Compound  Case  Method  Remark  Energy relative to the polar o-phase (Pca2_1) [meV per formula unit]
La/Ta co-doped tetragonal HfO2 (P42/nmc) with 12.5% La and 12.5% Ta on the cation sites  stress-free, one quasi-random Hf24La4Ta4O64 cell  r2SCAN+rVV10  this method missed its lab check; the polar phase is strongly distorted; the tetragonal cell is distorted, and is tetragonal only on average  2.1